Simulation summary

Q: What does r2SCAN give for AlGaCdSe3S (space group P1, no. 1)?
A: The band gap Eg neglecting spin-orbit coupling (r2SCAN) is 2.58 eV.

Task: estimate the r2SCAN result for Zr3SiO8 (space group I-42m).
Answer: band gap Eg neglecting spin-orbit coupling (r2SCAN) 4.53 eV

Q: What does r2SCAN give for Tl5Se2Br (space group I4/mcm, no. 140)?
A: The band gap Eg neglecting spin-orbit coupling (r2SCAN) is 0.45 eV.

Task: estimate the r2SCAN result for Cs2CdF4 (space group I4/mmm).
Answer: band gap Eg neglecting spin-orbit coupling (r2SCAN) 4.88 eV

Q: What does r2SCAN give for ZnSrAsO (space group P-3m1, no. 164)?
A: The band gap Eg neglecting spin-orbit coupling (r2SCAN) is 0.32 eV.

Q: What does r2SCAN give for Sr6Bi3As (space group P21/c)?
A: The band gap Eg neglecting spin-orbit coupling (r2SCAN) is 0.78 eV.

Q: What does r2SCAN give for disodium tetrachloromercurate (space group Cmmm, no. 65)?
A: The band gap Eg neglecting spin-orbit coupling (r2SCAN) is 2.93 eV.

Q: What does r2SCAN give for InZnF3 (space group Cmcm, no. 63)?
A: The band gap Eg neglecting spin-orbit coupling (r2SCAN) is 0.44 eV.

Task: estimate the r2SCAN result for cesium tetrabromopalladate (space group P4/mmm, no. 123).
Answer: band gap Eg neglecting spin-orbit coupling (r2SCAN) 1.66 eV

Q: What does r2SCAN give for Au2MgHF11 (space group P21/c, no. 14)?
A: The band gap Eg neglecting spin-orbit coupling (r2SCAN) is 2.49 eV.

Task: estimate the r2SCAN result for BaCaZnTe3 (space group Cmcm).
Answer: band gap Eg neglecting spin-orbit coupling (r2SCAN) 1.68 eV

Task: estimate the r2SCAN result for ZnRbIBr2 (space group P21/m, no. 11).
Answer: band gap Eg neglecting spin-orbit coupling (r2SCAN) 4.09 eV